We ran optB88-vdW//rev-vdW-DF2 on the reaction CH3NH2* → CH3NH* + H* on Si-terminated tetragonal MoSi2(112) (remark: not checked against measurements) and found that its reaction energy with each species adsorbed separately is -0.54 eV.

When the decomposition of surface-bound CH$_{2}$CHCH to surface-bound CHCHCH and hydrogen adatom on Co(0001) is calculated with rev-vdW-DF2 (remark: not checked against measurements), the reaction energy with each species adsorbed separately is -0.10 eV.